At the HSE06 on r2SCAN geometries level, an O atom (bonded to 2 In and 2 Zn at 1.99 to 2.15 Å) in InGaZnO4 quenched into the amorphous state at 3 K ps⁻¹ (quenched structure 7, no defects) (remark: such values missed their lab check; a learned potential made the glass) shows a ¹⁷O C_Q of 2.82 MHz.